Task: estimate the TASK result for Ni2GeO4 (space group Fd-3m) (at 7.5 GPa).
Answer: max. atomic spin moment ms 1.713 μ_B
As measured, Ni2GeO4 (spinel, Fd-3m) at ambient pressure has an ordered moment of 2.2 μB (for Ni, neutron diffraction).

Task: estimate the HSE06 result for VInCsCl6 (space group P312) (AFM ↑↑↓↓).
Answer: max. atomic spin moment ms 2.616 μ_B and total energy difference ΔE relative to the FM-initialised state -0.007 meV per V atom

Q: What does RPA@r²SCAN give for CuPd2Hf (space group P4/mmm)?
A: The ΔHf is -0.61 eV per atom.

Task: estimate the PBEsol result for Ni5Mn (space group Cmmm).
Answer: lattice parameter a 3.484 Å, lattice parameter b 10.48 Å, lattice parameter c 3.503 Å, density ρ 9.049 g/cm3 and average nearest-neighbor distance 2.452 Å

Task: estimate the LDA result for CdI2-type tin diselenide (+0.75% (10-10) biaxial strain) (remark: doubtful).
Answer: hole effective mass (harmonic mean over directions) 0.421 m0

Task: estimate the SevenNet-l3i5 (machine-learned potential) result for Rb3SF (space group Pm-3m).
Answer: ΔHf -1.59 eV per atom

Task: estimate the PBEsol result for ZnCuAu2 (space group P4/mmm).
Answer: mean atomic volume 14.7 Å3/atom

Task: estimate the rev-vdW-DF2 result for Pt2TiS3Se3 (space group P3m1) (-0.8% (0001) biaxial strain).
Answer: calculated bandgap 0.00 eV